Relaxed structures from a DFT study of these cases:
- H2 adsorbed on Cu2O(100) with 5.6 bridging OH per nm² (a model of copper's native oxide), carrying the product of O-H* + Mo(NtBu)2(NMe2)2 → O-Mo(NtBu)2(NMe2)* + HNMe2
- the reaction Mo(NtBu)2(NMe2)* + H2 → MoH(NtBu)(NHtBu)(NMe2)* on Cu2O(100) with 5.6 bridging OH per nm² (a model of copper's native oxide), carrying the product of O-H* + Mo(NtBu)2(NMe2)2 → O-Mo(NtBu)2(NMe2)* + HNMe2
- the reaction Mo(NtBu)2(NMe2)* + H2 → MoH(NtBu)2* + HNMe2 on Cu2O(100) with 5.6 bridging OH per nm² (a model of copper's native oxide), carrying the product of O-H* + Mo(NtBu)2(NMe2)2 → O-Mo(NtBu)2(NMe2)* + HNMe2

They can include metastable forms and reference structures, such as a clean host or a free molecule. Learned potentials proposed many of the starting structures, and made any amorphous part.

A slab (C10Cu64H39MoN3O40), relaxed in r2SCAN+rVV10 with the first 56 atoms held:
157
Lattice="11.9648 0 0 0 11.9648 0 0 0 30" pbc="T T F"
H 2.984 0.804 6.008
H 8.967 0.816 6.012
H 5.975 3.802 6.002
H 11.955 3.81 6.005
H 2.991 6.791 6.003
H 8.97 6.787 6
H -0.001 9.783 6.015
H 5.982 9.79 6.003
O 5.976 2.989 6.521
O 11.957 2.994 6.521
O 2.989 5.976 6.522
O 8.971 5.975 6.521
O 5.98 8.975 6.521
O 11.962 8.967 6.53
O 2.984 11.954 6.526
O 8.966 11.963 6.525
Cu 1.565 0.014 7.71
Cu 4.402 0.014 7.711
Cu 7.549 0.019 7.712
Cu 10.384 0.017 7.71
Cu 1.411 3.013 7.706
Cu 4.558 3.011 7.706
Cu 7.394 3.013 7.707
Cu 10.54 3.014 7.707
Cu 1.57 6.001 7.706
Cu 4.406 5.999 7.708
Cu 7.552 5.999 7.706
Cu 10.388 6.001 7.708
Cu 1.416 8.988 7.714
Cu 4.563 8.997 7.706
Cu 7.397 8.995 7.708
Cu 10.542 8.988 7.713
O 5.975 0.001 8.656
O 2.984 2.988 8.651
O 8.967 2.99 8.653
O 5.98 5.982 8.652
O 11.962 5.983 8.652
O 2.992 8.972 8.655
O 8.968 8.971 8.656
O 11.957 11.963 8.655
Cu 2.983 1.487 9.714
Cu 5.978 1.505 9.71
Cu 8.969 1.488 9.714
Cu 11.958 1.503 9.708
Cu 2.985 4.491 9.708
Cu 5.98 4.481 9.716
Cu 8.97 4.493 9.71
Cu 11.96 4.482 9.714
Cu 2.989 7.469 9.715
Cu 5.978 7.486 9.708
Cu 8.969 7.469 9.718
Cu 11.961 7.485 9.71
Cu 2.986 10.476 9.71
Cu 5.977 10.464 9.718
Cu 8.969 10.476 9.71
Cu 11.958 10.46 9.715
O 0.009 2.991 10.783
O 5.996 2.991 10.789
O 3.015 5.975 10.785
O 8.905 5.976 10.789
O -0.001 8.972 10.796
O 5.983 8.97 10.793
O 2.967 11.961 10.794
O 8.997 11.962 10.793
Cu 1.511 2.952 11.838
Cu 1.494 6.029 11.814
Cu 10.416 6.028 11.828
Cu 4.511 2.953 11.864
Cu 7.49 2.966 11.857
Cu 10.489 2.979 11.857
Cu 4.482 5.962 11.891
Cu 7.432 5.969 11.891
Cu 1.497 8.989 11.866
Cu 4.5 8.965 11.882
Cu 7.472 8.968 11.876
Cu 10.477 8.979 11.879
Cu 1.494 11.936 11.898
Cu 4.473 11.946 11.851
Cu 7.498 11.948 11.856
Cu 10.479 11.938 11.884
O 11.938 6.102 12.848
O 3.004 2.897 12.905
O 8.993 2.948 12.916
O 2.995 8.984 12.938
O 8.976 8.974 12.941
O 5.986 11.942 12.899
O 5.954 5.965 12.987
O -0.001 11.926 12.976
Cu 0.06 4.503 13.739
Cu 0.054 1.579 13.845
Cu 2.956 4.493 13.802
Cu 8.957 4.545 13.821
Cu 3.046 1.364 13.908
Cu 9.013 1.39 13.886
Cu 6.055 1.533 13.869
Cu 6.048 4.377 13.906
Cu 2.891 7.409 13.874
Cu 9.016 7.405 13.891
Cu 6.002 7.55 13.909
Cu 0.035 7.607 13.903
Cu 0.045 10.366 13.941
Cu 6.019 10.385 13.871
Cu 3.046 10.538 13.909
Cu 8.989 10.541 13.895
O 0.134 3.08 14.879
O 2.944 5.929 14.948
O 8.96 5.953 15.017
O 6.091 2.937 15.068
O 6 8.984 15.075
O 3.078 11.935 15.123
O 8.982 11.954 15.089
O 0.051 8.971 15.159
H 6.934 2.931 15.539
H 2.224 5.772 15.587
H 9.755 5.823 15.56
H 0.9 8.966 15.619
H 6.82 8.984 15.584
H 3.931 11.935 15.578
H 9.805 11.936 15.594
H 11.724 11.692 16.546
H 4.103 4.347 16.573
H 9.296 2.918 16.721
Mo 0.135 3.568 16.727
H 8.392 4.408 17.046
N 1.491 4.622 17.177
N 10.48 4.592 17.212
H 3.32 6.654 17.225
H 2.08 0.285 17.334
C 9.258 3.81 17.356
H 3.549 2.929 17.476
H 10.313 0.118 17.578
C 3.807 3.987 17.559
C 11.363 11.776 17.577
N 0.147 2.096 17.654
H 9.549 6.403 17.736
H 11.326 6.416 17.8
C 10.439 5.816 17.998
H 11.433 10.788 18.037
C 2.612 4.784 18.095
H 4.661 4.087 18.235
C 2.963 6.275 18.183
C 0.245 0.836 18.342
C 1.708 0.378 18.356
H 9.109 3.485 18.395
H 2.088 6.852 18.493
H 2.331 1.094 18.895
H 3.751 6.425 18.924
H 1.79 11.373 18.852
H 10.39 5.601 19.075
H 1.943 3.222 19.435
C 2.215 4.276 19.484
C 11.678 0.999 19.769
H 10.637 1.327 19.75
H 1.356 4.835 19.863
H 3.045 4.394 20.185
H 11.734 0.048 20.303
H 0.299 1.739 20.314

A slab (C10Cu64H41MoN3O40), relaxed in r2SCAN+rVV10 with the first 56 atoms held:
159
Lattice="11.9648 0 0 0 11.9648 0 0 0 30" pbc="T T F"
H 2.984 0.804 6.008
H 8.967 0.816 6.012
H 5.975 3.802 6.002
H 11.955 3.81 6.005
H 2.991 6.791 6.003
H 8.97 6.787 6
H -0.001 9.783 6.015
H 5.982 9.79 6.003
O 5.976 2.989 6.521
O 11.957 2.994 6.521
O 2.989 5.976 6.522
O 8.971 5.975 6.521
O 5.98 8.975 6.521
O 11.962 8.967 6.53
O 2.984 11.954 6.526
O 8.966 11.963 6.525
Cu 1.565 0.014 7.71
Cu 4.402 0.014 7.711
Cu 7.549 0.019 7.712
Cu 10.384 0.017 7.71
Cu 1.411 3.013 7.706
Cu 4.558 3.011 7.706
Cu 7.394 3.013 7.707
Cu 10.54 3.014 7.707
Cu 1.57 6.001 7.706
Cu 4.406 5.999 7.708
Cu 7.552 5.999 7.706
Cu 10.388 6.001 7.708
Cu 1.416 8.988 7.714
Cu 4.563 8.997 7.706
Cu 7.397 8.995 7.708
Cu 10.542 8.988 7.713
O 5.975 0.001 8.656
O 2.984 2.988 8.651
O 8.967 2.99 8.653
O 5.98 5.982 8.652
O 11.962 5.983 8.652
O 2.992 8.972 8.655
O 8.968 8.971 8.656
O 11.957 11.963 8.655
Cu 2.983 1.487 9.714
Cu 5.978 1.505 9.71
Cu 8.969 1.488 9.714
Cu 11.958 1.503 9.708
Cu 2.985 4.491 9.708
Cu 5.98 4.481 9.716
Cu 8.97 4.493 9.71
Cu 11.96 4.482 9.714
Cu 2.989 7.469 9.715
Cu 5.978 7.486 9.708
Cu 8.969 7.469 9.718
Cu 11.961 7.485 9.71
Cu 2.986 10.476 9.71
Cu 5.977 10.464 9.718
Cu 8.969 10.476 9.71
Cu 11.958 10.46 9.715
O 5.998 2.991 10.79
O 11.963 2.992 10.784
O 3.031 5.975 10.783
O 8.933 5.976 10.79
O 0.002 8.972 10.794
O 5.978 8.97 10.793
O 2.953 11.961 10.795
O 8.979 11.962 10.794
Cu 1.498 2.953 11.844
Cu 1.519 6.022 11.819
Cu 10.45 6.02 11.822
Cu 4.509 2.944 11.862
Cu 7.489 2.966 11.865
Cu 10.48 2.969 11.863
Cu 4.507 5.97 11.875
Cu 7.46 5.977 11.89
Cu 1.496 8.993 11.868
Cu 4.496 8.975 11.884
Cu 7.469 8.957 11.872
Cu 10.481 8.98 11.876
Cu 1.475 11.945 11.893
Cu 4.455 11.95 11.856
Cu 7.477 11.946 11.856
Cu 10.458 11.944 11.888
O 2.998 2.88 12.901
O 8.988 2.927 12.932
O 0.004 6.088 12.852
O 2.992 8.997 12.941
O 8.976 8.961 12.931
O 5.967 11.946 12.904
O 5.977 5.982 12.973
O 11.945 11.949 12.972
Cu 0.038 1.608 13.838
Cu 0.062 4.496 13.76
Cu 3.018 4.474 13.801
Cu 9.031 4.52 13.842
Cu 2.989 1.349 13.911
Cu 8.957 1.371 13.906
Cu 6.042 1.542 13.866
Cu 6.038 4.394 13.89
Cu 2.946 7.423 13.882
Cu 9.082 7.393 13.878
Cu 0.059 7.603 13.893
Cu 5.989 7.56 13.909
Cu 0.037 10.369 13.909
Cu 5.997 10.388 13.875
Cu 3.009 10.542 13.926
Cu 8.93 10.524 13.889
O 0.07 3.084 14.912
O 3.086 5.928 14.918
O 9.101 5.944 15.009
O 6.083 2.957 15.053
O 0.068 8.977 15.136
O 5.979 8.988 15.081
O 2.983 11.932 15.144
O 8.847 11.924 15.095
H 6.926 2.954 15.524
H 9.926 5.84 15.514
H 0.927 8.997 15.578
H 6.799 8.992 15.59
H 3.813 11.95 15.637
H 2.486 5.742 15.661
H 9.625 11.887 15.665
H 11.472 0.208 16.143
H 3.891 2.574 16.377
H 4.506 4.971 16.649
Mo 0.248 3.65 16.731
H 1.039 11.88 16.935
N 1.893 4.23 17.081
C 11.924 11.888 17.101
N 10.952 5.096 17.232
H 0.378 6.669 17.197
H 10.651 7.183 17.246
C 3.599 2.534 17.43
H 9.312 3.787 17.41
H 11.592 10.88 17.359
H 8.9 5.502 17.495
H 9.458 1.079 17.564
H 2.83 1.768 17.554
C 11.366 6.438 17.619
N 11.836 2.248 17.686
C 4.153 4.961 17.68
C 9.645 4.754 17.788
C 3.069 3.897 17.882
H 3.77 5.955 17.924
H 4.481 2.256 18.014
C 11.535 0.932 18.188
H 4.999 4.749 18.338
C 10.029 0.866 18.47
H 11.42 6.537 18.712
H 9.752 11.838 18.831
H 9.681 4.706 18.883
H 9.753 1.602 19.227
H 1.43 0.709 19.281
C 2.668 3.851 19.359
C 0.358 0.655 19.471
H 1.893 3.1 19.518
H 2.28 4.821 19.677
H 0.122 11.62 19.843
H 3.531 3.602 19.981
H 0.102 1.382 20.243
H 11.601 4.005 20.253
H 11.346 4.234 20.913

A slab (C10Cu64H41MoN3O40), relaxed in r2SCAN+rVV10 with the first 56 atoms held:
159
Lattice="11.9648 0 0 0 11.9648 0 0 0 30" pbc="T T F"
H 2.984 0.804 6.008
H 8.967 0.816 6.012
H 5.975 3.802 6.002
H 11.955 3.81 6.005
H 2.991 6.791 6.003
H 8.97 6.787 6
H -0.001 9.783 6.015
H 5.982 9.79 6.003
O 5.976 2.989 6.521
O 11.957 2.994 6.521
O 2.989 5.976 6.522
O 8.971 5.975 6.521
O 5.98 8.975 6.521
O 11.962 8.967 6.53
O 2.984 11.954 6.526
O 8.966 11.963 6.525
Cu 1.565 0.014 7.71
Cu 4.402 0.014 7.711
Cu 7.549 0.019 7.712
Cu 10.384 0.017 7.71
Cu 1.411 3.013 7.706
Cu 4.558 3.011 7.706
Cu 7.394 3.013 7.707
Cu 10.54 3.014 7.707
Cu 1.57 6.001 7.706
Cu 4.406 5.999 7.708
Cu 7.552 5.999 7.706
Cu 10.388 6.001 7.708
Cu 1.416 8.988 7.714
Cu 4.563 8.997 7.706
Cu 7.397 8.995 7.708
Cu 10.542 8.988 7.713
O 5.975 0.001 8.656
O 2.984 2.988 8.651
O 8.967 2.99 8.653
O 5.98 5.982 8.652
O 11.962 5.983 8.652
O 2.992 8.972 8.655
O 8.968 8.971 8.656
O 11.957 11.963 8.655
Cu 2.983 1.487 9.714
Cu 5.978 1.505 9.71
Cu 8.969 1.488 9.714
Cu 11.958 1.503 9.708
Cu 2.985 4.491 9.708
Cu 5.98 4.481 9.716
Cu 8.97 4.493 9.71
Cu 11.96 4.482 9.714
Cu 2.989 7.469 9.715
Cu 5.978 7.486 9.708
Cu 8.969 7.469 9.718
Cu 11.961 7.485 9.71
Cu 2.986 10.476 9.71
Cu 5.977 10.464 9.718
Cu 8.969 10.476 9.71
Cu 11.958 10.46 9.715
O 0.007 2.991 10.784
O 5.997 2.991 10.788
O 3.012 5.975 10.785
O 8.912 5.976 10.789
O 0.002 8.972 10.795
O 5.981 8.97 10.794
O 2.961 11.961 10.794
O 9 11.962 10.793
Cu 1.507 2.954 11.841
Cu 1.495 6.026 11.819
Cu 10.422 6.025 11.828
Cu 4.47 11.947 11.848
Cu 4.51 2.95 11.861
Cu 7.491 2.965 11.857
Cu 10.489 2.977 11.86
Cu 4.483 5.965 11.886
Cu 7.436 5.974 11.888
Cu 1.496 8.985 11.87
Cu 4.498 8.965 11.883
Cu 7.473 8.965 11.873
Cu 10.48 8.98 11.877
Cu 1.49 11.939 11.901
Cu 7.498 11.949 11.853
Cu 10.48 11.943 11.888
O 3.003 2.894 12.902
O 8.992 2.943 12.918
O 11.941 6.093 12.854
O 2.994 8.977 12.942
O 8.978 8.974 12.936
O 5.984 11.944 12.894
O 5.956 5.972 12.98
O 11.963 11.938 12.982
Cu 0.068 4.499 13.754
Cu 2.979 4.488 13.804
Cu 8.963 4.538 13.824
Cu 3.049 1.361 13.905
Cu 8.998 1.388 13.89
Cu 6.04 1.537 13.862
Cu 0.066 1.588 13.857
Cu 6.032 4.383 13.898
Cu 2.911 7.401 13.879
Cu 9.026 7.404 13.884
Cu 0.034 7.602 13.903
Cu 5.998 7.554 13.906
Cu 0.042 10.371 13.937
Cu 6.013 10.386 13.866
Cu 3.05 10.533 13.911
Cu 8.98 10.54 13.892
O 0.151 3.082 14.901
O 2.982 5.92 14.953
O 8.975 5.952 15.011
O 6.068 2.943 15.059
O 5.999 8.988 15.073
O 3.083 11.932 15.121
O 8.956 11.949 15.09
O 0.049 8.971 15.151
H 6.907 2.938 15.536
H 9.774 5.825 15.549
H 2.269 5.763 15.6
H 0.898 8.969 15.612
H 6.822 8.989 15.577
H 3.936 11.933 15.576
H 9.774 11.933 15.603
H 11.706 11.748 16.507
H 4.132 4.285 16.567
Mo 0.157 3.583 16.747
H 9.301 2.961 16.852
H 8.428 4.484 17.094
N 1.533 4.616 17.188
N 10.522 4.637 17.231
H 3.405 6.608 17.23
H 2.072 0.289 17.304
C 9.286 3.889 17.432
H 3.556 2.878 17.472
C 11.352 11.801 17.543
H 10.304 0.148 17.562
C 3.836 3.931 17.554
H 9.634 6.499 17.645
N 0.154 2.112 17.676
H 11.41 6.475 17.706
C 10.511 5.909 17.941
H 11.422 10.799 17.971
C 2.663 4.751 18.1
H 4.697 4.013 18.224
C 3.046 6.234 18.19
C 1.704 0.365 18.329
C 0.245 0.833 18.332
H 9.14 3.632 18.49
H 2.186 6.829 18.507
H 1.782 11.35 18.806
H 2.334 1.066 18.879
H 3.842 6.365 18.926
H 10.457 5.761 19.028
H 1.951 3.207 19.441
C 2.262 4.25 19.49
C 11.685 0.961 19.764
H 10.651 1.311 19.762
H 1.428 4.839 19.88
H 3.102 4.336 20.183
H 0.325 1.67 20.331
H 11.724 11.957 20.267
H 10.941 3.875 20.821
H 10.595 4.187 21.398

A slab (C10Cu64H39MoN3O40), relaxed in r2SCAN+rVV10 with the first 56 atoms held:
157
Lattice="11.9648 0 0 0 11.9648 0 0 0 30" pbc="T T F"
H 2.984 0.804 6.008
H 8.967 0.816 6.012
H 5.975 3.802 6.002
H 11.955 3.81 6.005
H 2.991 6.791 6.003
H 8.97 6.787 6
H -0.001 9.783 6.015
H 5.982 9.79 6.003
O 5.976 2.989 6.521
O 11.957 2.994 6.521
O 2.989 5.976 6.522
O 8.971 5.975 6.521
O 5.98 8.975 6.521
O 11.962 8.967 6.53
O 2.984 11.954 6.526
O 8.966 11.963 6.525
Cu 1.565 0.014 7.71
Cu 4.402 0.014 7.711
Cu 7.549 0.019 7.712
Cu 10.384 0.017 7.71
Cu 1.411 3.013 7.706
Cu 4.558 3.011 7.706
Cu 7.394 3.013 7.707
Cu 10.54 3.014 7.707
Cu 1.57 6.001 7.706
Cu 4.406 5.999 7.708
Cu 7.552 5.999 7.706
Cu 10.388 6.001 7.708
Cu 1.416 8.988 7.714
Cu 4.563 8.997 7.706
Cu 7.397 8.995 7.708
Cu 10.542 8.988 7.713
O 5.975 0.001 8.656
O 2.984 2.988 8.651
O 8.967 2.99 8.653
O 5.98 5.982 8.652
O 11.962 5.983 8.652
O 2.992 8.972 8.655
O 8.968 8.971 8.656
O 11.957 11.963 8.655
Cu 2.983 1.487 9.714
Cu 5.978 1.505 9.71
Cu 8.969 1.488 9.714
Cu 11.958 1.503 9.708
Cu 2.985 4.491 9.708
Cu 5.98 4.481 9.716
Cu 8.97 4.493 9.71
Cu 11.96 4.482 9.714
Cu 2.989 7.469 9.715
Cu 5.978 7.486 9.708
Cu 8.969 7.469 9.718
Cu 11.961 7.485 9.71
Cu 2.986 10.476 9.71
Cu 5.977 10.464 9.718
Cu 8.969 10.476 9.71
Cu 11.958 10.46 9.715
O 5.986 2.99 10.794
O 11.955 2.992 10.785
O 3.016 5.974 10.787
O 8.913 5.976 10.793
O 0.021 8.975 10.793
O 5.956 8.971 10.793
O 3.009 11.96 10.79
O 8.981 11.962 10.788
Cu 10.482 0.013 11.847
Cu 1.489 2.972 11.849
Cu 1.504 6.02 11.828
Cu 10.426 6.031 11.832
Cu 10.482 8.959 11.85
Cu 1.527 0.014 11.873
Cu 4.498 2.962 11.873
Cu 7.473 2.998 11.876
Cu 10.464 3.016 11.859
Cu 4.478 5.949 11.899
Cu 7.44 5.959 11.897
Cu 4.486 8.933 11.898
Cu 7.457 8.939 11.854
Cu 1.514 8.967 11.871
Cu 4.506 11.951 11.858
Cu 7.494 11.953 11.863
O 0.016 0.066 12.915
O 2.985 2.916 12.913
O 8.975 3.01 12.939
O 11.948 6.115 12.856
O 8.973 8.906 12.897
O 6.002 11.951 12.931
O 5.956 5.939 12.986
O 2.991 8.908 12.97
Cu 9.011 1.414 13.848
Cu 11.938 4.519 13.759
Cu 9.003 10.489 13.821
Cu 3.101 1.364 13.884
Cu 6.069 1.548 13.897
Cu 11.936 1.64 13.858
Cu 6.029 4.365 13.929
Cu 2.967 4.486 13.857
Cu 9.016 4.566 13.913
Cu 2.924 7.336 13.925
Cu 8.987 7.364 13.896
Cu 6.015 7.523 13.909
Cu 0.042 7.656 13.856
Cu 6.044 10.372 13.869
Cu 0.025 10.47 13.864
Cu 3.097 10.492 13.887
O 11.945 3.115 14.926
O 2.972 5.881 15.047
O 9 11.92 14.987
O 6.089 2.942 15.111
O 8.988 5.972 15.114
O 6.032 8.964 15.065
O 0.009 9.069 15.058
O 3.203 11.911 15.07
H 4.089 11.897 15.458
H 9.814 11.912 15.506
H 6.937 2.956 15.574
H 2.204 5.768 15.646
H 9.805 5.991 15.629
H 6.853 8.956 15.573
H 0.827 9.091 15.572
H 11.22 7.343 16.554
H 1.799 7.683 16.64
H 3.949 2.238 16.675
H 8.909 1.76 16.826
Mo 0.419 3.493 16.752
H 3.381 3.901 16.806
N 0.862 5.208 17.008
H 2.4 0.387 17.331
N 1.951 2.436 17.308
C 3.321 2.916 17.267
H 8.691 4.212 17.529
C 11.244 6.974 17.582
H 10.449 6.239 17.729
C 1.759 7.363 17.684
H 9.859 0.644 17.818
N 11.057 3.023 17.774
C 1.845 1.125 17.922
C 9.187 1.505 17.85
C 0.637 6.34 17.897
H 2.731 6.927 17.924
H 0.804 0.808 17.972
H 11.051 7.824 18.241
H 3.741 2.972 18.282
H 1.602 8.24 18.316
H 8.286 1.216 18.395
C 9.877 2.692 18.528
C 8.929 3.896 18.547
H 2.257 1.141 18.941
H 8 3.635 19.059
H 9.386 4.737 19.071
C 0.662 5.86 19.352
H 11.831 5.133 19.517
H 1.617 5.381 19.575
H 10.973 1.466 19.942
C 10.293 2.319 19.956
H 0.522 6.7 20.036
H 10.8 3.155 20.438
H 9.414 2.055 20.547

A slab (C8Cu64H34MoN2O40), relaxed in r2SCAN+rVV10 with the first 56 atoms held:
149
Lattice="11.9648 0 0 0 11.9648 0 0 0 30" pbc="T T F"
H 2.984 0.804 6.008
H 8.967 0.816 6.012
H 5.975 3.802 6.002
H 11.955 3.81 6.005
H 2.991 6.791 6.003
H 8.97 6.787 6
H -0.001 9.783 6.015
H 5.982 9.79 6.003
O 5.976 2.989 6.521
O 11.957 2.994 6.521
O 2.989 5.976 6.522
O 8.971 5.975 6.521
O 5.98 8.975 6.521
O 11.962 8.967 6.53
O 2.984 11.954 6.526
O 8.966 11.963 6.525
Cu 1.565 0.014 7.71
Cu 4.402 0.014 7.711
Cu 7.549 0.019 7.712
Cu 10.384 0.017 7.71
Cu 1.411 3.013 7.706
Cu 4.558 3.011 7.706
Cu 7.394 3.013 7.707
Cu 10.54 3.014 7.707
Cu 1.57 6.001 7.706
Cu 4.406 5.999 7.708
Cu 7.552 5.999 7.706
Cu 10.388 6.001 7.708
Cu 1.416 8.988 7.714
Cu 4.563 8.997 7.706
Cu 7.397 8.995 7.708
Cu 10.542 8.988 7.713
O 5.975 0.001 8.656
O 2.984 2.988 8.651
O 8.967 2.99 8.653
O 5.98 5.982 8.652
O 11.962 5.983 8.652
O 2.992 8.972 8.655
O 8.968 8.971 8.656
O 11.957 11.963 8.655
Cu 2.983 1.487 9.714
Cu 5.978 1.505 9.71
Cu 8.969 1.488 9.714
Cu 11.958 1.503 9.708
Cu 2.985 4.491 9.708
Cu 5.98 4.481 9.716
Cu 8.97 4.493 9.71
Cu 11.96 4.482 9.714
Cu 2.989 7.469 9.715
Cu 5.978 7.486 9.708
Cu 8.969 7.469 9.718
Cu 11.961 7.485 9.71
Cu 2.986 10.476 9.71
Cu 5.977 10.464 9.718
Cu 8.969 10.476 9.71
Cu 11.958 10.46 9.715
O 6.004 2.99 10.793
O 11.945 2.991 10.79
O 2.998 5.976 10.791
O 8.932 5.977 10.792
O 0.046 8.972 10.791
O 5.938 8.971 10.79
O 3.015 11.96 10.789
O 8.953 11.963 10.786
Cu 1.519 0.01 11.849
Cu 10.462 0.012 11.831
Cu 1.49 2.986 11.84
Cu 1.491 5.988 11.846
Cu 10.436 5.999 11.844
Cu 7.445 8.955 11.84
Cu 10.495 8.966 11.83
Cu 4.507 2.978 11.856
Cu 7.478 2.993 11.895
Cu 10.466 3.003 11.883
Cu 4.47 5.959 11.893
Cu 7.451 5.966 11.883
Cu 1.528 8.949 11.885
Cu 4.48 8.927 11.911
Cu 4.497 11.95 11.877
Cu 7.476 11.956 11.876
O 0.003 0.058 12.883
O 2.995 2.951 12.895
O 11.941 6.02 12.895
O 8.974 8.946 12.859
O 8.976 2.996 12.965
O 5.964 5.956 12.963
O 2.998 8.893 12.997
O 5.99 11.95 12.951
Cu 0.016 1.626 13.841
Cu 0.044 4.417 13.802
Cu 0.022 7.599 13.843
Cu 0.001 10.448 13.816
Cu 9.028 10.504 13.822
Cu 2.993 1.389 13.859
Cu 9.037 1.401 13.871
Cu 5.959 1.549 13.906
Cu 5.935 4.391 13.917
Cu 2.923 4.495 13.884
Cu 9.026 4.568 13.908
Cu 9.009 7.408 13.854
Cu 6.011 7.53 13.902
Cu 6.016 10.375 13.891
Cu 2.994 10.492 13.896
Cu 2.868 7.325 13.954
O 0.152 3.025 15.002
O 11.933 9.043 15.007
O 2.922 11.937 15.042
O 9.045 11.911 15.013
O 5.849 2.963 15.082
O 2.876 5.878 15.089
O 8.996 6.012 15.057
O 6.005 8.958 15.072
H 0.77 9.079 15.544
H 9.866 11.896 15.521
H 9.78 6.032 15.622
H 6.818 8.954 15.592
H 3.698 11.951 15.616
H 6.595 2.972 15.695
H 2.1 5.779 15.67
H 8.338 1.994 16.458
H 11.047 7.543 16.612
Mo 11.815 3.701 16.745
H 1.656 7.689 16.68
H 7.98 4.557 16.758
N 0.529 5.303 17.105
C 8.41 1.921 17.547
N 10.285 3.446 17.531
C 11.054 7.189 17.645
C 1.597 7.395 17.731
H 9.051 1.066 17.77
C 8.064 4.385 17.833
H 10.211 6.516 17.811
H 0.781 2.798 17.857
H 7.417 1.724 17.958
C 0.4 6.467 17.968
H 2.532 6.889 17.976
C 8.997 3.207 18.132
H 7.072 4.18 18.24
H 8.437 5.302 18.289
H 10.932 8.06 18.294
H 1.513 8.294 18.344
C 0.392 6.005 19.429
C 9.194 3.058 19.645
H 11.502 5.351 19.607
H 1.302 5.448 19.655
H 9.895 2.25 19.858
H 8.239 2.834 20.124
H 9.59 3.981 20.07
H 0.329 6.865 20.099
